| crystal | symmetry | system | method | remark | result |
|---|---|---|---|---|---|
| Al2Si4O10(O2) | P-1 | electrons | r²SCAN + SOC | The electrons are so heavy that they may hop rather than move in bands, which the calculation assumes | Seebeck coefficient at 900 K (doping 1e+18 per cm³) -761 μV/K; Seebeck coefficient at 900 K (doping 1e+19 per cm³) -563 μV/K; Seebeck coefficient at 900 K (doping 1e+20 per cm³) -363 μV/K; Seebeck coefficient at 900 K (doping 1e+21 per cm³) -158 μV/K |
| PbPt5Si | P4/mmm, tetragonal | hole-type charge carriers | r²SCAN + SOC | The undoped crystal's own electrons and holes change the coefficient by 10 μV/K or more up to 10²¹ per cm³ at 300 K, up to 10²¹ at 600 K and up to 10²¹ at 900 K, and the second set's often at heavier doping and lower temperature too. Those values, of which some even have their sign reversed, hang on the overlap, and on giving electrons and holes the same relaxation time. HSE06 gives these bands no gap | Seebeck coefficient at 900 K (doping 1e+18 per cm³) -10 μV/K; Seebeck coefficient at 900 K (doping 1e+19 per cm³) -10 μV/K; Seebeck coefficient at 900 K (doping 1e+20 per cm³) -9 μV/K; Seebeck coefficient at 900 K (doping 1e+21 per cm³) 1 μV/K |
| GeAsTe | Pnna, orthorhombic | - | r²SCAN+rVV10 | without LO-TO splitting | highest zone-center phonon frequency 285 cm-1 |
| InBiO3 | Pnma, orthorhombic | hole-type charge carriers | HSE06 + SOC | - | Seebeck coefficient at 600 K (doping 1e+18 per cm³) 771 μV/K; Seebeck coefficient at 600 K (doping 1e+19 per cm³) 573 μV/K; Seebeck coefficient at 600 K (doping 1e+20 per cm³) 376 μV/K; Seebeck coefficient at 600 K (doping 1e+21 per cm³) 186 μV/K |